Computed values

Compound & System & Theory & Remark & Base-10 logarithm of the reaction probability per incident gas molecule at 300 °C, if not blocked by the layer \\
\hline
the reaction AlH3(N(CH3)3)* → AlH3* + N(CH3)3* on Mo(110) precovered with 10.7 F per nm² & 1.12 nm² cell & harmonic transition-state theory on optB88-vdW//rev-vdW-DF2 & the same calculation in rev-vdW-DF2 missed its lab check on clean surfaces' barriers; the layer has a lower arrangement that the search missed; the barrier may be too high, as the path starts above the reactants' lowest state; the layer rearranges into a higher form than its reference, and a lower one may exist; only an estimate, as no saddle converged; may be too fast, as any rise to the separated fragments isn't counted & 0.0 \\